{"compound": "amorphous SiO2 with 4.1 OH per nm²", "system": "reaction O-H* + WF6 → O-WF5* + HF at a full inhibitor layer of bis(dimethylamino)dimethylsilane (bound by SiMe2(NMe2)2 + H* → SiC4H12N* + C2H7N; 2.1 per nm²), less one molecule per cell,, 1.45 nm² cell, gas at 10 Pa", "method": "transition-state theory on optB88-vdW//r2SCAN+rVV10", "remark": "not checked against measurements; one patch of a glass that a learned potential made; the reference layer relaxed to a lower form; the slab has a lower form; with estimated vibrations", "Arrhenius activation energy for reaction from the adsorbed state (400 °C) [eV]": 1.08, "common logarithm of the forward reaction rate coefficient (per second, from the adsorbed state) at 400 °C": 3.1, "log kb (base 10, backward reaction, s⁻¹) at 400 °C": 10.6, "lg of the reactive collision probability at the surface at 400 °C": -9.1}